We ran DFT-PBEsol on Al2AsSb (No. 115) (+0.75% biaxial strain in the (001) plane) and found that its hole eff. mass (directional harmonic avg.) is 0.182 m0, its Hill shear modulus is 33.45 GPa, its E_VRH is 84.56 GPa, its single-crystal elastic constant C11 is 110.0 GPa and its single-crystal elastic constant C12 is 25.01 GPa.
We ran GW (G0W0 from PBE) on half-Heusler GePdTi and found that its theoretical bandgap energy is 0.82 eV.